DFT results

Compound & Symmetry & Case & Functional & Result \\
\hline
ZnAl₄Sb₄S & No. 160 & [0001]–[11̄00] shear strain: +2.25% & PET-OMat-S (machine-learned potential) & energy relative to the unstrained cell 0.953 meV/atom; shear stress 0.496 GPa \\
LaSeAt & R-3m & - & PET-MAD-S 1.6+D3(BJ) (machine-learned potential) & highest zone-centre vibration of the computed cell 181.4 cm⁻¹ \\